{"formula": "reactant complex of the gas-phase protolysis TaH3Cp2 + CH3SH → TaH3(CH3S)Cp + CpH", "case": "total electron spin 0", "xc": "PW6B95-D3(BJ)//ωB97X-D3(BJ)", "remark": "not checked against measurements", "ΔH(298 K) relative to separated reactants [kJ/mol]": -18.5}
{"formula": "rhodium interstitial in amorphous As2Se3", "case": "charge state +1, averaged over cells", "xc": "PBEsol on r²SCAN geometries", "remark": "the same calculation in r2SCAN missed its lab check; a learned potential made the glass; the guest binds to a flaw of the glass in some cells; a lower path may be missing", "activation barrier for moving 10 Å from the ground-state site [eV]": 1.52}
{"formula": "bixbyite In2O3", "sg": "Ia-3", "case": "Hf on In's site next to Zn on In's site, charge +1, spin 1/2, on the In site with 6 O at a mean 2.19 Å and the In site with 6 O at a mean 2.19 Å, about C1 symmetry, nucleus: In with 6 O at 2.12 to 2.43 Å, 2.43 Å from the atom with the most spin", "xc": "r²SCAN on HSE06 geometries", "remark": "a lower, rearranged state exists; the isotropic part lacks core polarization", "A_iso(¹¹⁵In) [MHz]": -143, "b(¹¹⁵In) (A∥ = a + 2b) [MHz]": 1.38}
{"formula": "otherwise H-terminated Si(001)-2×1", "case": "band of the antisymmetric Ge-H stretch of GeH3 bonded to Ge (2 modes per cell) at the reacting site after the step Ge2H6(g) → Ge2H5* + H* (at the two atoms of one dimer (bare Si and bare Si)), cell area 2.4 nm²", "xc": "rev-vdW-DF2", "remark": "not checked against measurements; the product may have lower forms", "IR band intensity per simulation cell (electric field along the surface normal) [km/mol]": 58}
{"formula": "third transition state in the aqueous cleavage of the Ge-O bond of Ge(OGeH3)(OH)2-OGeH3 (a cluster model of GeO2) by H2O2, with the O-O bond of H2O2 kept intact", "case": "3 further explicit waters, etchant at 1 mol/L, associative path; at this point: Ge-O breaks", "xc": "ωB97M-V/SMD//B3LYP-D4", "Wiberg bond index of the Ge–O bond to the leaving group": 0.15, "IAO-derived charge of the germanium center [e]": 1.73, "intrinsic atomic orbital (IAO) charge of the departing oxygen [e]": -0.84}
{"formula": "Ge-Ge bond rupture of Ge(OH)-Ge under attack by HF2⁻ in aqueous solution, at a corner of a ten-atom cage of germanium with H caps, as on a (111) face (cluster model)", "case": "1 M etchant, 3 more waters treated explicitly, associative channel, distinct from the lowest-lying path found", "xc": "r²SCAN-D4/SMD//B3LYP-D4", "remark": "this method missed its lab check; rough, as a constrained structure stands in for a saddle; ωB97M-V's barriers for Ge and SiGe are far above those from measured etch rates", "largest free energy barrier at 25 °C measured from the reactants or any preceding minimum [kJ/mol]": 121.7}
{"formula": "monoclinic hafnium oxide", "sg": "P2_1/c", "case": "Sn-on-Hf substitution next to a Nb-on-Hf substitution, charge +1, atom: O with 1 Sn at 2.07 Å, 1 Nb at 2.08 Å and 1 Hf at 2.10 Å, 2.1 Å from the defect", "xc": "HSE06 ΔSCF on r²SCAN geometries", "remark": "such values missed their lab check", "ΔEB(O 1s) relative to the same site in the perfect lattice [eV]": 0.48, "O 1s core-level binding energy shift relative to the average over O sites in the perfect crystal [eV]": 0.22}
{"formula": "the aqueous equilibrium [V(H2O)6]³⁺ + C4H4O6²⁻ ⇌ [V(C4H4O6)(H2O)4]⁺ + 2 H2O", "case": "ligand, in any protonation state: L-tartrate", "xc": "LC-ωPBE-D3(BJ)/SMD//B3LYP-D4 with no outer waters", "remark": "the same calculation in ωB97M-V/SMD missed its lab check; the method's mean absolute error on like measurements is 10.4 log units", "log₁₀ K_bind (25 °C)": 22.3}
{"formula": "interstitial H in the Al2O3/Si(001) interface region", "case": "6.3 Å into the amorphous Al2O3 from interface 1, the upper (001) face of Si against Al2O3, bonded to 1 O at charge +1, bonded to 2 Al at charge -1, Fermi level at the VBM of Si, against H2 molecules", "xc": "DFT (r2SCAN)", "remark": "one site in one model; its depth differs with its charge; not checked against measurements", "E^f (q = -1) [eV]": 1.26}
{"formula": "bare Ga2O3(010) in its β phase", "case": "ordered monolayer of the phosphonic acid C18H39O3P (R-PO(OH)2 → RPO3H* + H*, R = octadecyl, H* on a surface anion), molecular coverage 4.37 nm⁻², 3 per periodic cell", "xc": "r²SCAN+rVV10 on rev-vdW-DF2 geometries", "remark": "not checked against measurements; the uncoated surface has a lower, rebuilt form; protons moved, so the layer isn't quite the equation's product", "grafting energy per molecule from the vapour onto the ungrafted surface (favourable when negative) [eV]": -5.00}
{"formula": "alpha-alumina", "case": "Al vacancy next to a Ca-on-Al substitution, charge -3, spin 1/2, about C1 symmetry, nucleus: Al with 6 O at 1.79 to 1.99 Å, 1.79 Å from the atom with the most spin", "xc": "hybrid DFT (HSE06)", "remark": "the isotropic part lacks core polarization", "isotropic ²⁷Al HFCC [MHz]": -18.7, "²⁷Al dipolar hyperfine coupling b (A∥ = a_iso + 2b) [MHz]": 1.54}
{"formula": "SiH3(ads) on Mo3Si(110) with Si termination and a precoverage of 17.7 Si/nm²", "case": "surface cell area 1.35 nm²", "xc": "RPBE//rev-vdW-DF2", "remark": "the same calculation in rev-vdW-DF2 missed its lab check on clean surfaces; the search may have missed a lower arrangement of the layer", "ΔEf [SiH4(g)/H2(g) reference] [eV]": -0.19, "shift in adsorption energy vs. the clean surface (positive if weaker) [eV]": 0.49}